| formula | space group | case | method | remark | result | measured |
|---|---|---|---|---|---|---|
| Y3TiN4 | Cmmm, No. 65 | - | PBEsol+DMFT | - | largest lasting moment of a d shell in the paramagnet 0.092 μB; largest instantaneous moment of a d shell 1.352 μB; mass enhancement of the quasiparticles 1.109 | - |
| MgLa2InN | P4/mmm | - | PET-OMat-S (machine-learned potential) | - | volume 24 Å³/atom | - |
| Ga3AlPBi3 | Amm2 | - | DFT-HSE06 | - | volume 29 Å³/atom | - |
| ZrOsSn | P-62m | - | optB86b-vdW | - | density of states within about 0.2 eV of the Fermi level 0.444 states/eV per atom | - |
| Ni2Ga2Al | P-3m1, No. 164 | (0001) biaxial strain, ε = +0.5% | DFT-HSE06 | - | theoretical band gap 0.0 eV | - |
| ScGa4AlN6 | P3m1 | - | OFR2 | - | hole mass (harmonic mean over directions) 0.628 m_e | - |
| TiAl | Pnma | - | DFT-PBEsol | - | formation energy -0.4 eV/atom | TiAl (P4/mmm): formation enthalpy = -75 kJ/mol (298 K) |
| FeRh | Pmma | - | WC | not the ground state | net magnetic moment 0.9 μB/atom | FeRh (CsCl-type, Pm-3m): saturation moment per atom = 1.85 μB (polycrystal, 52.0 at.% Rh; high-temperature ferromagnetic phase, extrapolated to 0 K, magnetization) |
| FeNi5 | P-62m | - | DFT-r2SCAN | - | theoretical band gap 0.0 eV | - |
| CaNiSn3 | I4mm, No. 107 | - | MACE-MPA-0 (machine-learned potential) | - | volume 25 Å³/atom | - |
| Ge3Si5 | I-42m, No. 121 | - | DFT-HSE06 | - | volume 21 Å³/atom | - |
| PtPdNi2 | Cmmm | - | DFT-HSE06 | - | theoretical band gap 0.0 eV | - |
| AlP | P42/mnm, No. 136 | [001] axis strained uniaxially by +1.5% | PET-OMAD-S (machine-learned potential) | - | energy relative to the unstrained cell 1.578 meV/atom; uniaxial stress, positive in tension 1.672 GPa | - |
| ZrTiSe4 | P2/m, No. 10 | uniaxially strained by -3% along [010], zero transverse strain | r²SCAN+D3(BJ) | without LO-TO splitting | highest zone-center phonon frequency 300 cm-1 | - |
| Al3P2As | Imm2 | - | DFT-HSE06 | - | theoretical band gap 2.2 eV | - |
| Pd3FeZn2 | P4/mmm, No. 123 | - | DFT-PBEsol | - | elastic constant C13 153.8 GPa; elastic constant C33 212.5 GPa; elastic constant C44 101.8 GPa; largest spin moment on one atom 3.055 μB; Poisson's ratio (Hill average) 0.324; longitudinal speed of sound in a polycrystal 5.100 km/s | - |
| Na2PtI6 | R-3, No. 148 | [11-20] axis strained uniaxially by -1.5% | HSE06+D3(BJ) | - | volume 32 Å³/atom | - |
| PbP2O6 | C2/m | - | DFT-PBEsol | - | density 4.521 g/cm³; mean distance to the nearest neighbour 1.627 Å; lattice constant a 11.18 Å; lattice constant b 3.850 Å; lattice constant c 6.372 Å; β of the conventional cell 102.1 ° | PbP2O6 (amorphous): density = 5 g/cm³ (melt-quenched glass) |
| ZrS2 | P63mc | - | PET-OMat-S+D3(BJ) (machine-learned potential) | - | lowest optical phonon at the zone centre (negative if imaginary) 29.68 cm⁻¹ | - |
| Ta6Te3S | Amm2, No. 38 | - | DFT-r2SCAN | doubtful: it includes the strain energy of another functional's geometry | formation energy -0.4 eV/atom | - |
| Y2SnC | R-3m, No. 166 | - | DFT-HSE06 | - | volume 22 Å³/atom | - |
| LaCr2Si2C | P4/mmm, No. 123 | [001] axis strained uniaxially by -1% | DFT-HSE06 | without LO-TO splitting | highest zone-center phonon frequency 496 cm-1 | - |
| Sc2MnNbO7 | Cm, No. 8 | - | AM05+U | doubtful | mean electron effective mass 5.61 m_e | - |
| Mg2SeTe | P3m1, No. 156 | - | PET-OMAD-S (machine-learned potential) | - | bulk modulus 39 GPa | - |